Calculated properties

Formula & Symmetry & System & Method & E_vac − EF [eV] \\
\hline
(321) DyTl surface & Pm-3m & - & r2SCAN & 3.5 \\
B2 YCd & Pm-3m & (111) surface & r2SCAN & 3.2 \\